Calculated properties

amorphous InGaZnO₄ with a low mass density of 4.75 g cm⁻³, Ga atom (neighbours O at 1.83, 1.84 and 1.85 Å; H at 1.59 Å; nearest metal Zn at 2.96 Å; 1.59 Å from the defect) at an O vacancy holding one H (charge -1; as H on metal; the missing O was bonded to 1 In, 2 Ga and 1 Zn; nearest metals Ga at 1.9 Å, Ga at 2.2 Å, In at 2.3 Å, Ga at 2.9 Å and Zn at 3.0 Å)
functional: LAK on r2SCAN geometries
remark: such values missed their lab check; a learned potential made the glass; metals trap two of the electrons, and in HSE06 such forms are almost never as stable as charge +1
quadrupole coupling C_Q of ⁷¹Ga: 7.9 MHz
field-gradient asymmetry η: 0.23